Compound	Case	Method	Remark	Result
α-cristobalite SiO2(101) with 4.9 single silanols per nm²	band of the O-H stretch of hydrogen-bonded OH bonded to Si (one mode per cell) at the reacting site after the step O-Hf(C5H5)(NMe2)(OH)* + H2O → O-Hf(C5H5)(OH)2* + HNMe2 (earlier: HfCp(NMe2)3 binds at O-H and loses NMe2 as HNMe2, then H2O replaces the grafted group's NMe2 with OH, releasing HNMe2), 1.6 nm² cell	r2SCAN+rVV10	not checked against measurements; the product may have lower forms	infrared intensity (per cell, field normal to the surface) 180 km/mol
amorphous InGaZnO₄ surface carrying 6.9 × 10¹⁴ OH/cm²	band of the O-H stretch of OH bonded to Ga (one mode per cell) at the reacting site after the step O-H* + O-AlMe2* → (O)2AlMe* + CH4 (earlier: AlMe3 monomer binds at O-H and loses Me as CH4), 1.2 nm² cell	DFT (PBEsol)	not checked against measurements; one small patch, and a learned potential made the glass; another conformer than in r2SCAN+rVV10; the product may have lower forms; rough, from few k-points	infrared intensity (per cell, summed over both in-plane directions) 16 km/mol
otherwise H-covered Si(001)-2×1	band of the symmetric Si-H stretch of SiH3 bonded to Si (one mode per cell) at the reacting site after the step Si2H6(g) → SiH3* + SiH3* (at the two atoms of one dimer (bare Si and bare C)), 2.4 nm² cell	DFT (PBEsol)	not checked against measurements; the product may have lower forms; rough, from few k-points	infrared intensity (per cell, summed over both in-plane directions) 51 km/mol
Al₂O₃(0001) (α phase, bare surface)	band of the symmetric Si-C stretch of CH3 bonded to Si (mixed with the Al-O stretch of O bonded to three Al and Si; one mode per cell) at the reacting site after the step SiMe3(NMe2) → SiMe3* + NMe2*, 1.4 nm² cell	rev-vdW-DF2	not checked against measurements; other bonds also changed, which the equation doesn't show; the product may have lower forms	infrared intensity (per cell, field normal to the surface) 2.7 km/mol